Computed values

| formula | symmetry | case | theory | result |
|---|---|---|---|---|
| Hf₃O | R3̄c | (112̄6) face | DFT-PBEsol | surface energy σ 2.25 J/m² |
| Sr₄Mo₃O₁₀ | I4/mmm | - | r2SCAN+rVV10 | E_f -2.74 eV atom⁻¹ |